DFT results

Crystal, Space group, Case, Theory, Mean outward shift of the defect site's first shell of neighbours [Å], Largest shift of a host atom [Å]
Ga4P3As, Cmc21, "neutral As vacancy, 32-atom cell", DFT (r2SCAN), -0.188, 0.441
hafnium titanium niobium silicide (Hf2TiNbSi8), #6, "point defect V_Si^{×} (site 4 of 8), 24-atom supercell", DFT (r2SCAN), -0.011, 0.109
Rh3Pt5, I4/mmm, "neutral Rh vacancy (next to 10 Pt and 2 Rh), 32-atom cell", DFT (r2SCAN), -0.042, 0.057
intermetallic PtCu2Al2, #156, "point defect V_Pt^{×}, 30-atom supercell", DFT (r2SCAN), -0.018, 0.154
intermetallic ZrRhPdAl, #119, "point defect Pd_Rh^{×}, 32-atom supercell", DFT (r2SCAN), 0.018, 0.033
SiO2, Pmma, "neutral Si vacancy (site 1 of 2), 36-atom cell", hybrid DFT (HSE06), -0.045, 0.106
Mo4Ge3Si5, #99, "point defect V_Si^{×} (site 5 of 5), 48-atom supercell", DFT (r2SCAN), -0.009, 0.154
scandium indium gallium nitride (Sc2InGa2N5), #166, "point defect Ga_In^{×}, 40-atom supercell", DFT (r2SCAN), -0.080, 0.338
La8AsTe4S3, #166, "point defect V_La^{×} (next to 1 As, 2 S and 3 Te), 32-atom supercell", DFT (r2SCAN), 0.019, 0.117
Y3PS2, P-3m1, "neutral S-on-P antisite, 24-atom cell", DFT (r2SCAN), 0.038, 0.039
PtSeTe, #164, "point defect Se_Pt^{×} (next to 3 Se and 3 Te), 36-atom supercell", r2SCAN+D3(BJ), 0.166, 0.218
6H-zinc sulfide, -, "point defect V_Zn^{×} (site 1 of 3), 36-atom supercell", DFT (r2SCAN), -0.045, 0.082
Ge8S3Se4Te, #8, "point defect V_S^{×} (site 1 of 3), 48-atom supercell", DFT-PBEsol, -0.092, 0.129
lithium niobium oxide (LiNb4O6), #47, "point defect Li_Nb^{×} (site 3 of 3), 33-atom supercell", DFT (r2SCAN), 0.117, 0.201
Ti3ZnCN, #164, "point defect Zn_Ti^{×} (next to 3 N), 48-atom supercell", DFT (r2SCAN), 0.052, 0.186
CaCu6As2, P4/mmm, "neutral As-on-Cu antisite (12-fold site), 36-atom cell", DFT (r2SCAN), 0.041, 0.052
hafnium titanium indium carbide (Hf2Ti4In2C), #139, "point defect In_Ti^{×}, 36-atom supercell", DFT (r2SCAN), 0.033, 0.072
In2PAs, #9, "point defect V_P^{×} (site 2 of 2), 32-atom supercell", DFT (r2SCAN), -0.176, 0.617
MgZn3SeTe3, #160, "point defect Se_Te^{×} (site 3 of 3), 32-atom supercell", DFT (r2SCAN), -0.125, 0.177
intermetallic Sr3Ca4Zn, #123, "point defect Ca_Sr^{×} (site 1 of 2), 32-atom supercell", DFT (r2SCAN), -0.038, 0.058
hafnium tantalum germanide (Hf2Ta3Ge4), #14, "point defect Ge_Ta^{×} (14-fold site), 36-atom supercell", DFT (r2SCAN), 0.023, 0.049
intermetallic TiCo2Al3, #123, "point defect V_Co^{×}, 24-atom supercell", DFT (r2SCAN), -0.040, 0.062
In6NPAs4, C2, "neutral In vacancy (site 2 of 3), 36-atom cell", DFT (r2SCAN), -0.266, 0.403
strontium silver copper arsenide (Sr2AgCu3As4), #115, "point defect V_Cu^{×} (4-fold site), 30-atom supercell", DFT (r2SCAN), 0.117, 0.133
YSc4Ir5, P4/mmm, "neutral Y-on-Sc antisite (8-fold site), 40-atom cell", DFT (r2SCAN), 0.064, 0.065
CuSnAsS4, #74, "point defect Cu_Sn^{×}, 28-atom supercell", DFT (r2SCAN), -0.110, 0.196
Cd4AsSe2I, #121, "point defect V_I^{×}, 32-atom supercell", DFT (r2SCAN), 0.018, 0.050
intermetallic VIrCoGa, #216, "point defect Vac_Ga^{×}, 32-atom supercell", DFT (r2SCAN), -0.093, 0.134
Sr2CdO3, Immm, "neutral Sr vacancy, 30-atom cell", DFT (r2SCAN), 0.218, 0.333
CdZn5S5Se, #8, "point defect Se_S^{×} (site 3 of 5), 36-atom supercell", DFT (r2SCAN), 0.085, 0.086
intermetallic Mg5LaAg4, #123, "point defect V_Ag^{×} (site 1 of 2), 40-atom supercell", DFT (r2SCAN), -0.067, 0.158
Ba2OFAt, #12, "point defect V_Ba^{×} (5-fold site), 30-atom supercell", DFT-PBEsol, 0.306, 0.603